Computed values

PET-MAD-S 1.6 (machine-learned potential) gives PtCuAl4 [Cmmm] a V/N of 16.6 Å³/atom. SevenNet-l3i5 (machine-learned potential) gives CaCdGeP2 [P63mc, #186] (ε_[11-20] = +1%, uniaxial) a V/N of 24.0 Å³/atom.